r2SCAN meta-GGA gives PdCuZn2 (space group Fm-3m) a density of 9.39 g cm⁻³, a formation energy with respect to competing phases of 25 meV atom⁻¹, a cohesive energy (E_coh) of 3.06 eV/atom and a N(E_F) of 0.30 per eV per atom. r2SCAN meta-GGA predicts that AlLaSi (space group I4_1md) has a density of 4.68 g cm⁻³, a formation energy with respect to competing phases of -56 meV atom⁻¹, a cohesive energy (E_coh) of 4.81 eV/atom and a N(E_F) of 0.11 per eV per atom.